Simulation summary

| formula | case | theory | remark | local band energy relative to E_F in cation plane 1, with the defect minus without [eV] | local band energy relative to E_F in cation plane 2, with the defect minus without [eV] | local band energy relative to E_F in cation plane 3, with the defect minus without [eV] | local band energy relative to E_F in cation plane 4, with the defect minus without [eV] | local band energy relative to E_F in cation plane 5, with the defect minus without [eV] | local band energy relative to E_F in cation plane 6, with the defect minus without [eV] |
|---|---|---|---|---|---|---|---|---|---|
| polar o-phase (Pca21) Hf0.5Zr0.5O2 (111) layer between two grounded Rh (111) contacts | 6 cation planes thick, ordered alloy, fcc Rh strained to fit the film, abrupt single-domain model, polarization counted from cubic fluorite, polarized from bottom to top, with one O vacancy just under cation plane 3 from the bottom (by its place in the cubic fluorite), on a site that is threefold in the bulk, one per 45 Å², neutral cell, planes counted from the interface that the polarization points away from | r²SCAN+rVV10 | not checked against measurements; the defect may be spread over several sites | -0.23 | -0.32 | -0.29 | -0.24 | -0.12 | -0.03 |